First-principles data

r²SCAN gives a Si vacancy with 2 N in place of 2 C beside it near the interface of nitrided SiO2 on the polar faces of 4H-SiC (3.2 Å into the 4H-SiC from interface 1, the Si face, (0001), of 4H-SiC against nitrided SiO2) (remark: one site in one model; a broken-symmetry spin state; the same calculation in HSE06 missed its lab check) a 0/-1 trap level above the valence band edge of 4H-SiC of 1.14 eV.
r²SCAN gives a Ga atom (bonded to 4 O; 3.58 Å from the defect) at an O vacancy holding one H (charge +1; as H on metal; the missing O was bonded to 2 In and 1 Zn; nearest metals In at 2.0 Å, Zn at 2.1 Å, In at 2.1 Å, Zn at 2.9 Å and Ga at 3.6 Å) in amorphous In-Ga-Zn-O (In:Ga:Zn = 2:1:2) (remark: such values missed their lab check; a learned potential made the glass) a ⁷¹Ga QCC (C_Q) of 21.4 MHz and an electric field gradient asymmetry parameter of 0.52.
transition-state theory on r²SCAN+rVV10 gives the reaction O-Ta(NMe2)4* + H2O + H2O → O-Ta(NMe2)3(OH)* + HNMe2 + H2O (co-reactant's ligand exchange; following O-H* + Ta(NMe2)5 → O-Ta(NMe2)4* + HNMe2; the grafted Ta is bonded to one O of the surface) on α-cristobalite SiO2(101) surface with 4.9 single silanol groups/nm² (periodic cell with a 1.63 nm² cross section) (remark: this method missed its lab check on barriers; a barrierless path may exist; the products lie above the transition state) a base-10 logarithm of the forward reaction rate constant (s⁻¹) from the adsorbed complex at 100 °C of 10.1, a base-10 logarithm of the forward reaction rate constant (s⁻¹) from the adsorbed complex at 200 °C of 10.3, a base-10 logarithm of the forward reaction rate constant (s⁻¹) from the adsorbed complex at 300 °C of 10.4 and a base-10 logarithm of the forward reaction rate constant (s⁻¹) from the adsorbed complex at 400 °C of 10.4.
r²SCAN gives a substitutional Re impurity at the Si site (Re_{Si}) in Ni2Si (dinickel silicide) (space group Pnma) a net Bader charge of rhenium of 0.24 e, a Re site moment, m(Re) of 0 Bohr magnetons, an Ω_rel of 5.6 Å3, a nearest Re–Ni separation of 2.40 Å and a nearest Re–Si separation of 2.86 Å.
r²SCAN gives a pair made of a substitutional Mo impurity at the In site and a substitutional C impurity at the O site (Mo_{In}–C_{O}) in bixbyite indium sesquioxide (charge +1, on the In site with 6 O at 2.13 to 2.23 Å, atom: O with 1 Mo at 1.95 Å and 3 In at 2.26 to 2.38 Å, 2.0 Å from the defect) a QTAIM atomic charge of O in the ground state of -1.21 e and a change in O Bader charge relative to the perfect crystal of 0.08 e.
ωB97X-D3(BJ) gives the product complex of the gas-phase protolysis Hf(N(CH3)2)3Cp + HI → Hf(N(CH3)2)2CpI + HN(CH3)2 (spin singlet) a d(H–N) for the bond formed by the reaction of 1.02 Å and a H-N Mayer bond order (bond formed by the reaction) of 0.93.
r²SCAN+rVV10 gives HfO2 (polar orthorhombic, Pca2_1) co-doped with La on 3.12% and Y on 3.12% of cation sites, with charge-compensating vacancies on 1.56% of the O sublattice (zero external stress, single Hf30LaYO63 SQS cell, concerted ferroelectric switching via tetragonal geometry) (remark: this method missed its lab check; the tetragonal structure is distorted; real films switch at far lower fields) an ideal coercive field from the steepest point of the switching energy profile, forward of 17.0 MV/cm and an intrinsic switching field from the maximum slope of the energy path, backward of 13.2 MV/cm.
GGA-PBEsol predicts that the band of the torsion of CH3 bonded to N (mixed with the skeletal bend at Hf bonded to three N and O; 3 modes per cell) at the reacting site after the step O-H* + Hf(NMe2)4 → O-Hf(NMe2)3* + HNMe2 on β-Si3N4(0001) with 6.0 OH and 6.0 NH per nm² (1.5 nm² cell) (remark: not checked against measurements; the product may have lower forms; less sure, as it couples to atoms that were held; rough, from few k-points) has an integrated IR absorption intensity per cell, summed over both in-plane polarisations of 25 km/mol.
DD-PBE0 on HSE06 geometries predicts that a pair made of a substitutional Zr impurity at the Hf site and a substitutional N impurity at the O site (Zr_{Hf}–N_{O}) in baddeleyite-type hafnium dioxide (charge +2, spin 1/2, on the O site with 3 Hf at a mean 2.08 Å, about C1 symmetry, nucleus: Zr with 6 O at 2.04 to 2.28 Å and 1 N at 2.15 Å, part of the defect, 2.15 Å from the atom with the most spin) has a quadrupole interaction constant eQV_zz/h for zirconium-91 of 44.7 MHz and a N↑ − N↓ in the atom's Voronoi cell of -0.006 electrons.
r²SCAN+rVV10 gives the adjacent Nb_Mo–P_S complex in free-standing monolayer 2H-MoS2 (remark: a lower bound, as the guest's own compounds aren't counted; not checked against measurements) a formation energy when neutral (Mo-rich, with Nb from bcc Nb and P from black P) of 0.33 eV and a formation energy when neutral (S-rich, with Nb from bcc Nb and P from black P) of -1.06 eV.
r²SCAN molecular dynamics gives the recoil ejection of H from the surface of initially bare Cu(111), then modified (added H: 9.1 per nm²) (kick along the outward normal to the H atom, which has 3 H-Cu bonds to the surface and is outermost, 0.66 nm² cell at 0 K) (remark: this method missed its lab check on differences between elements' cohesive energies) a threshold recoil energy of 2.65 eV and a threshold recoil energy as a multiple of the removal energy without relaxation of 1.01.
optB88-vdW//rev-vdW-DF2 gives the reaction MoI2* + H* → MoI* + HI* on Si-terminated Mo5Si3(110) (remark: this method puts whole depositions too far uphill) a reaction energy at infinite separation of the adsorbed species of 2.60 eV.
PBEsol ΔSCF on r²SCAN geometries predicts that B on Al's site next to Ca on Al's site in wurtzite AlN (space group P63mc) (charge -1, atom: N with 1 B at 1.45 Å, 2 Al at 1.87 Å and 1 Ca at 2.24 Å, 1.5 Å from the defect) (remark: such values missed their lab check) has a N 1s core-level shift relative to the perfect crystal of -0.66 eV.
HSE06 on r²SCAN geometries predicts that the F-43m phase of BAs with Si-for-As substitution at 6.25% of the As positions (doping level 2.3×10²¹ cm⁻³) (periodically repeated neutral dopants, lattice constants fixed at the undoped r2SCAN values, no SOC) (remark: not checked against measurements) has a number of mobile holes per impurity atom of 1 and a calculated undoped band-gap energy Eg0 of 1.820 eV.
optB88-vdW//rev-vdW-DF2 gives the reaction Ir(Me-amd)(CO)2* → Ir(CO)2* + Me-amd* on Ir(111) precovered with 23.0 B per nm² (1.61 nm² cell, Me-amd: N,N'-dimethylacetamidinate) (remark: the same calculation in rev-vdW-DF2 missed its lab check on clean surfaces' barriers; the layer has a lower arrangement that the search missed; the barrier may be far too high, as the path may not begin at the reactant's lowest pose; the search may have missed a lower arrangement of the layer; DFT didn't follow the whole path; it binds differently on the clean surface) a TS energy shift, covered minus clean surface, gas-referenced of 1.14 eV.
LAK on r²SCAN geometries predicts that a Ga atom (bonded to 5 O; 3.02 Å from the defect) at an O vacancy holding two H (charge 0; as two H on metals; the missing O was bonded to 3 Ga; nearest metals Ga at 1.6 Å, Ga at 2.0 Å, Ga at 2.1 Å, Ga at 3.0 Å and Ga at 3.6 Å) in amorphous form of Ga2O3 (remark: such values missed their lab check; a learned potential made the glass) has a ⁷¹Ga QCC (C_Q) of 21.0 MHz.
rev-vdW-DF2//r²SCAN+rVV10 gives the reaction OH(surface) + HCl(g) → Cl(surface) + H2O(g) on Ge(100)-(2×1) with one OH and one H on each dimer, all OH on the same side of the dimer row, after replacing 3.1 OH per nm² by Cl (lateral cell area of 1.28 nm²) (remark: r2SCAN+rVV10 missed its lab check on metals) an average reaction energy from zero to this coverage of -0.60 eV and an incremental reaction energy, averaged from 2.3 per nm² up to this coverage of -0.62 eV.
binary-encounter-Bethe (BEB) theory on Hartree-Fock orbitals with an ωB97M-V threshold gives gaseous YCp2(SiH3) (name: bis(cyclopentadienyl)(silyl)yttrium) (remark: not checked against measurements) a total electron-impact ionization cross section at 8 eV of 0.106 Å², a total electron-impact ionization cross section at 10 eV of 1.35 Å², a total electron-impact ionization cross section at 12 eV of 3.52 Å², a total electron-impact ionization cross section at 15 eV of 6.99 Å², a total electron-impact ionization cross section at 20 eV of 13.4 Å² and a total electron-impact ionization cross section at 30 eV of 22.3 Å².
r²SCAN+rVV10 predicts that the band of the O-H stretch of hydrogen-bonded OH bonded to Si (one mode per cell) at the reacting site after the step O-H* + HfCl4 → O-HfCl3* + HCl on Si(111), with one OH on each top Si atom (1.2 nm² cell) (remark: an idealized termination; the product may have lower forms; rough for a hydrogen-bonded group) has a band position with Morse anharmonic correction of 3325 1/cm.
rev-vdW-DF2 predicts that the decomposition of surface-bound MoO2I2 to surface-bound MoO2I and I on Mo(110) already carrying 5.3 I adatoms per nm² (simulation cell of 1.12 nm² in the surface plane) (remark: this method missed its lab check on clean surfaces' barriers; the layer rearranges into a higher form than its reference, and a lower one may exist; no saddle, and the path may rise further) has a maximum energy along the proposed reaction path, relative to the adsorbed reactant of 0.59 eV and an E_max(proposed path) − E(gas-phase reactant) of -2.63 eV.
harmonic transition-state theory on rev-vdW-DF2 gives the reaction Al(N(CH3)2)2(hfac)* → Al(N(CH3)2)(hfac)* + N(CH3)2* on Al/Cu-terminated η2-CuAl(001) (axes b < c < a) (hfac: hexafluoroacetylacetonate) (remark: this method missed its lab check on barriers) a log10(kf/s⁻¹) at 200 °C of 6.2, a log10(kf/s⁻¹) at 300 °C of 7.3, a log10(kf/s⁻¹) at 400 °C of 8.1, a log10 of the backward rate constant in site⁻¹ s⁻¹ at 300 °C and unit coverages of 5.6 and a log10 of the reactive sticking coefficient at 300 °C of 0.0.
r²SCAN predicts that copper on the gallium sublattice at a threading edge dislocation with b = 1/3⟨11-20⟩ in GaN (gallium(III) nitride) (space group P6_3mc) (Burgers vector 1/3⟨11-20⟩, line along [0001], glide plane (1-100), core structure: 5/7 ring, one defect per 10.4 Å of line) (remark: this method missed its lab check in Si) has a binding energy of the defect to the dislocation, positive for attraction, Fermi level 51% of the way from VBM to CBM, charge state 0 at the core vs -1 in the bulk of 2.50 eV and a defect–dislocation binding energy for q = 0, positive for attraction of 2.79 eV.
harmonic transition-state theory on r²SCAN+rVV10//rev-vdW-DF2 gives the conversion of adsorbed CH2CH(CH2)O and adsorbed oxygen into adsorbed CH2CH(CH)O and adsorbed OH on Rh(100) (remark: the same calculation in rev-vdW-DF2 missed its lab check on barriers) a log10 of the forward reaction rate per site in s⁻¹ at unit coverages and 200 °C of 1.1, a log10 of the forward reaction rate per site in s⁻¹ at unit coverages and 300 °C of 3.1, a log10 of the forward reaction rate per site in s⁻¹ at unit coverages and 400 °C of 4.5 and a log10 of the backward rate constant in site⁻¹ s⁻¹ at 300 °C and unit coverages of 4.0.
r²SCAN predicts that vanadium (V, which isn't a vacancy) on Si's site next to a vacancy of C in 4H-SiC (space group P63mc) (on the hexagonal site of C and the hexagonal site of Si, net spin 0 μB at charge -1 and 1 μB at charge -2, in a metastable form at charge -2) (remark: such values missed their lab check) has a luminescence band width at 0 K for capture of a hole by the defect with charge -2 of 0.35 eV.
harmonic transition-state theory on rev-vdW-DF2 predicts that TiCl4(ads) → TiCl3(ads) + Cl(ads) on Al3Ti(110) (Al termination, Ti precoverage 17.9 nm⁻²) (simulation cell of 1.4 nm² in the surface plane) (remark: this method missed its lab check on clean surfaces' barriers; the surface itself rearranges; may be too fast, as any rise to the separated fragments isn't counted) has a log10 of the reactive sticking coefficient at 300 °C of 0.0.
r²SCAN ΔSCF predicts that a Zn atom (neighbours O at 1.91, 1.93, 2.01 and 2.01 Å; nearest metal Zn at 2.77 Å; 2.27 Å from the defect) at interstitial H (charge +1; as a hydroxyl; nearest metals Zn at 2.3 Å, Zn at 2.5 Å, Zn at 2.5 Å, Zn at 2.6 Å and Zn at 2.7 Å) in a-GaZnO (Ga:Zn = 1:5) (remark: not checked against measurements; a learned potential made the glass; without the cell's charged background, about 0.2 eV higher per unit of positive charge) has a ΔBE(Zn 2p) relative to the Zn mean in the defect-free film of -0.14 eV.
HSE06 predicts that a V_O–H complex near the Si(001)/HfO2 interface (depth 6.5 Å into a-HfO2 above interface 1, the upper Si(001) face) (remark: one site in one model; one charge is only metastable; the passivant doesn't stay bonded at the defect; its depth differs with its charge; this method missed its lab check) has a thermodynamic charge-state transition energy (+2/+1) from the top of the silicon valence band of -0.93 eV.
rev-vdW-DF2 predicts that the reaction Ni(PF3)4* → Ni(PF3)3* + PF3* on Ni/Si-terminated NiSi(111) precovered with 3.9 CH3 per nm² (1.54 nm² cell) (remark: this method missed its lab check on clean surfaces' barriers; the barrier may be too high, as the path starts above the reactants' lowest state; the clean surface was searched harder than the layer) has a TS energy shift, covered minus clean surface, gas-referenced of 0.49 eV.
rev-vdW-DF2 gives the Al(CH3)3 adsorbate on the Al termination of Al3Ta(110) with an existing CH3 adlayer (8.6 CH3 nm⁻²) (simulation cell of 1.4 nm² in the surface plane) (remark: an adsorbed state may be short-lived; it may split as it lands; the layer has a lower arrangement that the search missed) a length of the longest Al-C bond within the adsorbed species of 1.98 Å.
rev-vdW-DF2//r²SCAN+rVV10 predicts that the reaction Zr(CH3COO)2* + 2 F* → ZrF2(CH3COO)2(g) at the added Zr atom (originally bonded to 6 F) on β-ZrF4(100) plus one ZrF4 formula unit (lateral cell area of 1.54 nm²) (remark: not checked against measurements) has an etch product desorption energy of 2.42 eV.
r²SCAN gives an O atom (bonded to 3 In; 3.25 Å from the defect) at interstitial H (charge +1; as a hydroxyl; nearest metals In at 2.5 Å, Ga at 2.5 Å, Zn at 2.9 Å, In at 2.9 Å and In at 3.1 Å) in amorphous In-Ga-Zn-O (In:Ga:Zn = 5:1:3) (remark: such values missed their lab check; a learned potential made the glass; includes a lasting rearrangement of the glass) a C_Q(¹⁷O) of 4.41 MHz and an electric field gradient asymmetry parameter of 0.32.
r²SCAN with half a core hole gives an O atom (neighbours Zn at 1.94 Å (which has 4 O), In at 2.16 Å (6 O), In at 2.33 Å (6 O), In at 2.34 Å (5 O)) in amorphous In-Ga-Zn-O (In:Ga:Zn = 3:1:2) (quenched, defect-free, sample ID 7, 1 eV broadening applied, energy calibrant: measured ZnO peak) (remark: such values missed their lab check; a learned potential made the glass) a rising-edge energy at 0.25 Mb in the O K-edge absorption spectrum of 531.51 eV, a center of gravity of the O K-edge absorption from 528 to 548 eV of 538.18 eV, a X-ray absorption peak energy Ep (O K edge, 1st of 2 peaks) of 533.4 eV and a position of the 2nd of 2 oxygen K-edge absorption peaks of 537.2 eV.